DFT results

crystal	space group	case	functional	remark	result
ZnF2(s)	P42/mnm	etch reaction ZnF2(s) + TMEDA(g) → ZnF2(TMEDA)(g) (TMEDA = tetramethylethylenediamine)	ωB97M-V//r²SCAN+rVV10	only r2SCAN+rVV10 has a lab check's verdict	net reaction energy per atom removed 0.85 eV
HfSi	Pnma	stoichiometric compound	PBEsol + transition-state theory with r²SCAN vibrations	the same calculation in r2SCAN missed its lab check on diffusion in compounds; a lower path may exist	activation energy for net-transport (non-tracer) diffusion of whole formula units along the c axis at 300 °C 6.17 eV; base-10 logarithm of the formula-unit diffusion coefficient for net, non-tracer transport parallel to c, in cm²/s, at 100 °C -83.0; base-10 logarithm of the formula-unit diffusion coefficient for net, non-tracer transport parallel to c, in cm²/s, at 300 °C -53.9; base-10 logarithm of the formula-unit diffusion coefficient for net, non-tracer transport parallel to c, in cm²/s, at 400 °C -45.9
AlFI2/IrAl(110) with mixed Al/Ir termination	-	-	detailed balance with unit sticking on r²SCAN+rVV10//rev-vdW-DF2	the same calculation in rev-vdW-DF2 missed its lab check on binding energies; some starts fell apart, so it may be short-lived	log10 k_des(200 °C) in s⁻¹ -19.4; log10 k_des(300 °C) in s⁻¹ -13.1; log10 k_des(400 °C) in s⁻¹ -8.6
the reaction CCHCHCHCCHCH2CO* → CH2CHCCHCHCHC* + CO* on Rh(111)	-	-	harmonic transition-state theory on rev-vdW-DF2	this method missed its lab check on barriers	log10 kf(200 °C) in s⁻¹ 5.1; log10 kf(300 °C) in s⁻¹ 6.6; log10 kf(400 °C) in s⁻¹ 7.7; log10 of the reverse rate constant in s⁻¹ at 300 °C, per site at unit coverages -2.4
LuNiSn4	Cmmm	r2SCAN-optimized geometry with lattice parameters a < c < b	HSE06 + Boltzmann transport with a constant mean free path	the same calculation in r2SCAN missed its lab check; so anisotropic that a polycrystal's value can lie far from the mean	nH(295 K) from the magnitude of the mean Hall coefficient 4.14 ×10²² cm⁻³; Hall mobility at 295 K divided by the mean free path in nm 0.772 cm2/V·s
gaseous CF3OH⁻	-	doublet, in loosely held pieces, anion of: trifluoromethanol	ωB97X-D3(BJ)	-	d_min(C–F) 1.418 Å; internuclear separation R(C–O) 1.249 Å; internuclear separation R(O–H) 1.475 Å
one Pd atom on free-standing graphene with a single C vacancy, at 4% biaxial tension	-	-	HSE06+rVV10 on r²SCAN+rVV10 geometries	the same calculation in r2SCAN+rVV10 missed its lab check; the saddle is unconfirmed	energy at the penetration transition state, referenced to the free atom -4.22 eV; energy relative to an adatom on the pristine sheet at the transition state for passing through -2.78 eV
amorphous Al2O3 with 7.2 OH per nm²	-	reaction Mo(CO)6 → Mo(CO)5* + CO at a full inhibitor layer of bis(dimethylamino)dimethylsilane (bound by SiMe2(NMe2)2 + H* → SiC4H12N* + C2H7N; 1.8 per nm²), less one molecule per cell,, 1.11 nm² cell, gas at 10 Pa	transition-state theory on optB88-vdW//r²SCAN+rVV10	not checked against measurements; an unconfirmed saddle; one patch of a glass that a learned potential made; the slab has a lower form; with estimated vibrations	log10 of the net rate per site in s⁻¹ at 150 °C, for this reaction in the absence of competing ones -3.3; log10 of the net rate per site in s⁻¹ at 250 °C, for this reaction in the absence of competing ones -2.8; log10 of the net rate per site in s⁻¹ at 350 °C, for this reaction in the absence of competing ones -2.4